Formula & Space group & System & Method & Result \\
\hline
YAl3O6 & C2/m & temperature: 300, grain: 20 & DFT (r2SCAN) & c-axis phonon thermal conductivity κ_ph at T = 300 K (Boltzmann transport equation, r²SCAN meta-GGA) 14.04 W/m·K \\
Bi2Sb2C3H6Te5Cl2 & P1 & - & hybrid DFT (HSE06) & calculated min. direct gap 0.91 eV \\
GeSi2 & I-4m2 & - & r2SCAN+rVV10 & formation enthalpy 0.01 eV/atom \\
delafossite CuInO2 & R-3m & temperature: 300 & DFT (r2SCAN) & lattice contribution to the thermal conductivity at 300 K, maximized over direction (Boltzmann equation, r2SCAN functional) 37.04 W/m·K; isotopically pure average lattice thermal conductivity at 300 K (r2SCAN, BTE) 30.79 W/m·K; τ_4ph⁻¹/τ_tot⁻¹ for heat-carrying modes (r2SCAN-BTE, T = 300 K) 9.7 %; Λ at κ_cum/κ_L = 0.5 (r2SCAN phonon BTE, 300 K) 150.5 nm; phononic thermal conductivity κ_ph parallel to the crystallographic a axis at 300 K from the BTE at the r2SCAN level 26.53 W/m·K; b-axis lattice thermal conductivity at 300 K from the Boltzmann transport equation with r2SCAN 26.53 W/m·K \\
InTiS2 & P63/mmc & start: r²SCAN & G₀W₀@r2SCAN & excited-electron lifetime at 2 eV from one-shot GW 1.9 fs; G0W0 electron inelastic scattering length at 2 eV 0.7 nm; τ_h at 2 eV (G₀W₀) 11.5 fs; hole λ_inel (2 eV, G₀W₀) 4.8 nm; G0W0 electron inelastic scattering length at 5 eV 0.7 nm \\
YBe3O3F3 & R3 & - & DFT (r2SCAN) & formation enthalpy -3.38 eV/atom \\
ZnMo2O4 & Pnma & - & r2SCAN+U & modulus of rigidity 59 GPa; Young's modulus of elasticity 159 GPa \\
Ta2N & P-3m1 & spin-orbit: if heavy & the bands' velocities (r2SCAN, with PBEsol's spin-orbit correction) & plasma frequency (r2SCAN, with any SOC correction) 6.14 eV \\
CdAl2SnSb4 & I-4 & - & hybrid DFT (HSE06) & calculated min. direct gap 0.79 eV \\
KNa2PO4 & P2_1/c & - & r2SCAN, of the electrons alone, at long wavelengths & refractive index anisotropy (Δn) 0.010; n 1.512 \\
Tm11S15 & C2/m & - & DFT (r2SCAN) & bulk modulus 65 GPa \\
NbSbO5 & P-1 & temperature: 300, grain: 50 & hybrid DFT (HSE06) & largest principal value of the lattice thermal conductivity tensor at 300 K (HSE06, phonon BTE) 18.36 W/m·K; isotopically pure mean κ_L at 300 K (HSE06, BTE) 14.46 W/m·K; four-phonon scattering rate normalized to the total rate for heat-carrying phonons at 300 K (BTE at the HSE06 level) 3.0 %; HSE06 BTE mean free path Λ_50 at 50% thermal conductivity accumulation at 300 K 66.9 nm; HSE06 lattice thermal conductivity in the a direction at 300 K from the phonon BTE 14.50 W/m·K; HSE06 phonon thermal conductivity in the b direction at 300 K from Boltzmann transport theory 16.97 W/m·K \\